{"compound": "AlCdCuS3", "space_group": "Cm", "system": "neutral cadmium vacancy defect (Vac_Cd), 36 atoms/cell", "method": "Hartree-Fock", "remark": "doubtful", "net spin magnetic moment per cell [μ_B]": 2}
{"compound": "Ag2ZnSiO4", "space_group": "I-4", "system": "(100) surface, 4.9 Å film", "method": "MS0", "remark": "doubtful: it includes the strain energy of another functional's geometry", "surface energy γ [J/m2]": 0.59}
{"compound": "SiGe", "space_group": "Pnnm", "system": "(010) slab, 11.8 Å film with H-terminated surfaces", "method": "rMS-RPBEl", "theoretical min. direct gap [eV]": 1.290}
{"compound": "OsRb2F2Br4", "space_group": "C2/m", "system": "tantalum-for-osmium substitution (Ta_Os), sublattice concentration 1/4", "method": "HSE06", "theoretical maximum gap around the Fermi energy [eV]": 1.083, "theoretical highest occupied to lowest unoccupied eigenvalue gap [eV]": 1.080, "net spin magnetic moment per cell [μ_B]": 7, "largest atomic spin magnetic moment [μ_B]": 1.194}
{"compound": "InAg2Au3", "space_group": "Pmmn", "system": "(100) slab, film thickness 9.6 Å", "method": "OFR2", "vacuum work function [eV]": 4.70}
{"compound": "NiO", "space_group": "R-3m", "method": "PBEsol+SOC", "largest atomic spin magnetic moment [μ_B]": 1.261, "highest atom-resolved orbital moment mL in absolute value [μ_B]": 0.123, "experiment": "ordered moment = 2 μB (rhombohedral, for Ni, neutron diffraction)"}
{"compound": "Ni3Hf2", "space_group": "Cmce", "method": "HSE06", "theoretical band gap Eg [eV]": 0.00}
{"compound": "BiPtS", "space_group": "P2_13", "system": "(001) slab, film thickness 6.3 Å", "method": "HSEsol+SOC", "remark": "doubtful: it includes the strain energy of another functional's geometry", "surface energy γ [J/m2]": 0.48}
{"compound": "RbNaTa2O6", "space_group": "P4/mmm", "system": "neutral O vacancy (2-fold site), 30-atom cell", "method": "r2SCAN", "remark": "doubtful: the moment doesn't fit the electron count, so bands are partly filled on this k-mesh", "net spin magnetic moment per cell [μ_B]": 1.117, "largest atomic spin magnetic moment [μ_B]": 0.171}
{"compound": "HfZrTi3N5", "space_group": "I4mm", "system": "C substituting for N (next to 1 Hf, 4 Ti and 1 Zr), 4% C", "method": "PBEsol", "DOS within ~0.4 eV of EF [states/eV per atom]": 0.398}
{"compound": "AlGaSSe2", "space_group": "Cc", "method": "r2SCAN", "electron band mass [m_e]": 0.27}
{"compound": "CoSi", "space_group": "P21/c", "method": "r2SCAN", "lattice parameter along the a axis [Å]": 4.317, "length of lattice vector b [Å]": 4.336, "c [Å]": 5.139, "theoretical density [g/cm³]": 6.851, "mean distance to the closest neighbouring atom [Å]": 2.281, "∠(a, c) of the conventional cell [degrees]": 118.7, "experiment": "CoSi (cubic, P213): density = 6.6 g/cm³"}
{"compound": "Cd2Zn3STe4", "space_group": "R3m", "system": "(11-20) surface, 6.5 Å film", "method": "HISS", "theoretical min. direct gap [eV]": 2.838}
{"compound": "ScTe", "space_group": "P4/nmm", "method": "LDA", "DOS within ~0.2 eV of EF [states/eV per atom]": 0.664, "Fermi velocity averaged over the Fermi surface [10⁵ m/s]": 3.649}
{"compound": "AlInCu2Te4", "space_group": "I-42m", "system": "(100) slab, film thickness 12.2 Å", "method": "HISS", "theoretical min. direct gap [eV]": 1.702}
{"compound": "Mg3Hg2STe2Se2", "space_group": "Pm", "method": "r2SCANh", "remark": "doubtful: it includes the strain energy of another functional's geometry", "ΔH_mix relative to Hg2Mg3SSe4 (R3m) and Hg2Mg3STe4 (R3m) [meV/atom]": 11.22}